Calculated properties

wurtzite zinc oxide, substitutional copper impurity at the zinc site paired with a substitutional sulfur impurity at the oxygen site by HSE06 (remark: Cu_Zn–S_O(+4) may not be converged; Cu_Zn–S_O can rearrange into a lower defect) -> transition level ε(4+/2+) measured from the VBM 0.22 eV, transition level ε(4+/2+) measured down from the CBM 2.31 eV
alpha-strontium metasilicate (space group C2/c), strontium self-interstitial by HSE06 (remark: further charges may be stable) -> transition level ε(2+/+) measured from the VBM 5.67 eV, transition level ε(2+/+) measured down from the CBM 0.75 eV
Ba8Rh2Au3 (space group C2/m) by r2SCAN -> magnetisation μ_0M 0.009 T, Fermi-level spin polarization 3 %
diamond-cubic germanium (space group Fd-3m), interstitial tantalum by r2SCAN with HSE06 band edges -> transition level ε(2+/+) measured from the VBM 0.12 eV, transition level ε(2+/+) measured down from the CBM 0.65 eV, transition level ε(+/0) measured from the VBM 0.56 eV, transition level ε(+/0) measured down from the CBM 0.21 eV